Simulation summary

Crystal & Symmetry & Method & Remark & Highest zone-center phonon [cm-1] \\
\hline
Mg3WO6 & R3 & optB88-vdW & without LO-TO splitting & 790 \\
Cr2Hf2C3 (chromium hafnium carbide) & R3m, no. 160 & PET-OMat-S (machine-learned potential) & without LO-TO splitting & 655 \\
YNi2TaO6 (yttrium nickel tantalum oxide) & R3, no. 146 & CHGNet 0.3.0 (machine-learned potential) & without LO-TO splitting & 643 \\
Ag-Cu-Sn compound Ag2CuSn2 & I4/mmm, no. 139 & DFT-PBEsol & without LO-TO splitting & 174 \\